DFT results

When the point defect Cl(S) in monoclinic Cu2ZnSiS2Se2 in C2 (x_Cl = 25%) is calculated with r2SCAN, the calculated maximum gap around the Fermi energy is 0.422 eV and the calculated energy of the lowest unoccupied state relative to the highest occupied state is 0.422 eV.
When rhombohedral NdTlSe2 in R-3m is calculated with PBEsol+SOC (remark: not the ground state), the total magnetic moment per atom is 0.7 μB/atom.
We ran HSE06 on the point defect Bi(Cd) in monoclinic Cu2CdSiS2Se2 in C2 (1 of 4 replaced) (remark: doubtful: it includes the strain energy of another functional's geometry) and found that its substitutional energy is 2.5 eV.
We ran r2SCAN on the point defect Cu(Zn) in tetragonal TaRh2Zn in I4/mmm (1 of 8 replaced) and found that its unit cell dimension a is 4.099 Å, its unit-cell parameter c is 6.885 Å, its mean dopant-site bond length (CN = 12) is 2.739 Å and its relative variation of the volume per atom is -0.304 %.
We ran HSE06 on monoclinic Mn2CoS2O4 in Cm and found that its calculated band gap Eg is 0.0 eV.
When the point defect P(S) (site 2 of 2) in orthorhombic KHS (potassium hydrogen sulfide) in Pmc21 (1 of 8 replaced) is calculated with GW (G0W0 from r²SCAN) (remark: doubtful), the calculated maximum gap around the Fermi energy is 3.569 eV.
We ran r²SCAN+D3(BJ) on the point defect Cl(S) in rhombohedral CsAcS2 in R-3m (1 of 14 replaced) (remark: doubtful) and found that its net spin magnetic moment per cell is 0.000 Bohr magnetons and its maximum site-projected spin moment is 0.000 Bohr magnetons.
We ran SevenNet-0 (machine-learned potential) on rhombohedral Zr2Ir3In2 in R-3m and found that its bulk elastic modulus is 135 GPa.
When the hexagonal NbPtGe (11-20) surface in P-6m2 (slab thickness = 12.9 Å) is calculated with SevenNet-l3i5 (machine-learned potential), the γ_surf is 1.0 J/m2.
We ran HSE06 on the monoclinic Ag2HgSnS3Te (010) surface in Cm (slab thickness = 12.3 Å) and found that its E_vac − E_CBM is 4.8 eV.
When orthorhombic Cu2HgSiTe2S2 in Fmm2 is calculated with HSE06, the calculated band gap Eg is 0.8 eV.
When GeCu2O4 in C2/c is calculated with AM05 (remark: doubtful), the calculated maximum gap around the Fermi energy is 0.827 eV.
We ran PBEsol on the rhombohedral CaPd2NiGa4 (10-10) surface in R-3m (slab thickness = 3.6 Å) and found that its mean nearest-neighbour distance is 2.497 Å, its slab thickness between the outermost nuclei is 4.322 Å and its minimum interatomic distance is 2.322 Å.
We ran HSE06 on the point defect v(F)⁰ (next to 2 Cu) in triclinic CuHgF5 in P-1 (cell size N_atoms = 28) (remark: doubtful) and found that its calculated maximum gap around the Fermi energy is 1.740 eV.
When Ru4NiAl2Ge3 in Cm is calculated with PET-OMat-S (machine-learned potential), the volume is 14 A^3/atom.
When the (10-10) surface plane of hexagonal ReO3 (rhenium trioxide) in P6/mmm (slab thickness = 15.4 Å) is calculated with MACE-MPA-0 (machine-learned potential), the γ_surf is 1.2 J/m2.
When ZnO (zinc oxide) is calculated with r2SCAN, the c44 is 38.09 GPa, the Hill-averaged Poisson ratio is 0.372, the longitudinal wave speed cL in a polycrystal is 6.002 km s⁻¹, the S-wave velocity of the polycrystalline material is 2.709 km s⁻¹ and the Debye temperature ΘD from the average sound velocity is 399.4 K. Measurements on it find a C44 of 42.47 GPa (hexagonal, single crystal, 298 K), a Poisson's ratio of 0.357 (zincite), a longitudinal speed of sound of 6400 m/s, or 6.4 km/s (hexagonal, point group 6mm, single crystal, extensional mode), a transverse speed of sound of 2.86 km/s (298 K) and a Debye temperature of 419 K (298 K, from elastic constants, sound velocities).
When the point defect Ru(Co) in L21 MnCo2Si (1 of 16 replaced) is calculated with r2SCAN, the DOS within ~0.4 eV of EF is 0.336 states/eV per atom, the spin polarization P close to the Fermi level is 85.48 %, the net spin magnetic moment per cell is 39 Bohr magnetons and the maximum site-projected spin moment is 3.205 Bohr magnetons.
We ran LDA on the tetragonal AgCuTl2Cl6 (100) surface in I4/mmm (slab thickness = 13.7 Å) (remark: doubtful) and found that its workfunction is 6.5 eV.
We ran DD-r²SCANH on monoclinic Sr2Nb2O7 (strontium pyroniobate) in C2/m and found that its calculated maximum gap around the Fermi energy is 7.343 eV and its calculated energy of the lowest unoccupied state relative to the highest occupied state is 7.343 eV. When Sr2Nb2O7 (layered perovskite, Cmc21) is measured, the band gap is 4.0 eV.
When a two-dimensional (2D) nanosheet of orthorhombic WMoSeTe3 in Pmn21 (number of layers: 1) is calculated with r²SCAN+rVV10, the calculated minimum direct energy gap is 1.220 eV.
We ran HSE06 on Cs2U2O7 in C2/m and found that its calculated maximum gap around the Fermi energy is 3.509 eV and its calculated energy of the lowest unoccupied state relative to the highest occupied state is 3.509 eV.
We ran optB88-vdW on a neutral S vacancy (next to 2 Cu and 2 Rh) in Rh3Cu3S8 in R-3m (28-atom cell, from the pure elements) (remark: doubtful: it includes the strain energy of another functional's geometry) and found that its defect formation enthalpy ΔHf is 1.8 eV.
When the point defect Ag(Co) in cubic Laves phase TiCo2 (1 of 16 replaced) is calculated with SOGGA11, the substitutional energy is 1.7 eV.
When the point defect Cu(i)⁰ in monoclinic In5GaP2Sb4 in Cm (24-atom cell, chemical potentials of the pure elements) is calculated with r2SCAN, the defect formation enthalpy ΔHf is 1.5 eV.
When a slab model of the (11-20) surface of CuO2Br (~9 Å thick, indexed on the ordered crystal's axes) is calculated with PBEsol, the DOS within ~0.2 eV of EF is 0.759 states/eV per atom, the spin polarization P close to the Fermi level is -1.04 % and the maximum site-projected spin moment is 0.219 Bohr magnetons.
We ran r2SCAN on the point defect La(Y) in tetragonal Y2ZrN3 in I4/mmm (1 of 10 replaced) and found that its unit cell dimension a is 3.405 Å, its unit-cell parameter c is 14.40 Å, its mean dopant-site bond length (CN = 6) is 2.505 Å and its relative variation of the volume per atom is 1.915 %.
When the orthorhombic TiCu2 (100) surface in Cmcm (slab thickness = 15.7 Å) is calculated with r2SCAN, the calculated band gap Eg is 0.0 eV.
When the orthorhombic RaAg2SnS4 (010) surface in I222 (slab thickness = 3.6 Å) is calculated with HSE12s, the calculated band gap Eg is 3.0 eV.
We ran v2-sregTM on the point defect v(Cr)⁰ in tetragonal CrAl in P4/nmm (cell size N_atoms = 32) (remark: doubtful: the cells may be in different spin or electronic states, so their differences needn't come from the stated change) and found that its DOS within ~0.4 eV of EF is 0.532 states/eV per atom.
We ran HSE06 on the point defect P(As) (site 2 of 2) in triclinic La6GeAs3S2 in P-1 (1 of 9 replaced) and found that its DOS within ~0.4 eV of EF is 0.205 states/eV per atom.
When BaCaBi in P4/nmm is calculated with HSE06, the calculated band gap Eg is 0.0 eV.